Computed values

| formula | space group | functional | result |
|---|---|---|---|
| Mn5TiO12 | C2/m, #12 | r²SCAN+U+rVV10 | energy above hull (E_hull) 104 meV per atom; ρ_calc 4.48 g/cm3 |
| CoBi2 | C2/m | r²SCAN+rVV10 | Co 3d contribution to N(E_F) in states per eV per Co atom 0.89; Bi 6s contribution to N(E_F) in states per eV per Bi atom 0.028; Bi 6p contribution to N(E_F) in states per eV per Bi atom 0.33 |
| Fe4NiGe2 | R-3m | r2SCAN meta-GGA | real part of the relative permittivity at 633 nm -1.7; imaginary part of the dielectric constant at a wavelength of 633 nm 17 |
| Ba4BiSn3O12 | Im-3m | r2SCAN meta-GGA | 5p-projected electron count per Ba site in the occupied bands 5.9; barium 5p band centre (filled states only, Fermi level at zero) -11.90 eV; 6s-projected electron count per Bi site in the occupied bands 1.3; bismuth 6s band centre (filled states only, Fermi level at zero) -8.92 eV; 6p-projected electron count per Bi site in the occupied bands 1.2; bismuth 6p band centre (filled states only, Fermi level at zero) -5.58 eV |
| MgZnS2 | R3m | r2SCAN meta-GGA | absolute value of the nuclear quadrupole coupling constant of zinc 1.54 MHz; highest pure quadrupole resonance frequency of zinc 0.462 MHz |
| Ni2PdSb | Pmmn, #59 | r2SCAN meta-GGA | density of states at the Fermi level with spin-orbit coupling 0.63 per eV per atom |
| LaPoCl | P4/nmm, #129 | r²SCAN+rVV10 | stiffness matrix element C11 88.6 GPa; stiffness matrix element C12 45.9 GPa; stiffness matrix element C13 40.0 GPa; stiffness matrix element C33 96.2 GPa; stiffness matrix element C44 27.7 GPa; stiffness matrix element C66 42.6 GPa |
| Ni2CoAl | I4/mmm, #139 | r2SCAN meta-GGA | real part of the relative permittivity at 633 nm -8.0; imaginary part of the dielectric constant at a wavelength of 633 nm 24 |